Simulation summary

r²SCAN with HSE06 band edges gives P on Zr's site in HfZrO4 (P-1) (an ordered alloy) (remark: such peaks were too low in GaN; this method missed its lab check on levels) an emission peak energy for radiative hole capture in charge state -1 of 1.56 eV.
r²SCAN with HSE06 band edges predicts that a Ni(Al) center in alpha-aluminium trifluoride (remark: such peaks were too low in GaN; this method missed its lab check on levels) has an emission peak energy for radiative electron capture in charge state 0 of 5.40 eV.
r²SCAN with HSE06 band edges gives a Ni(i) center in 3C-carborundum (F-43m) (remark: a lower state may be missing; such peaks were too low in GaN) an emission peak energy for radiative electron capture in charge state +1 of 1.34 eV.